Calculated properties

crystal; space group; functional; remark; E_mix (ref. Al4NP2As and In4NP2As, both Pm) [meV per atom]
Al2In2NP2As; Pm; HSE06 hybrid DFT; doubtful: it includes the strain energy of another functional's geometry; -48.88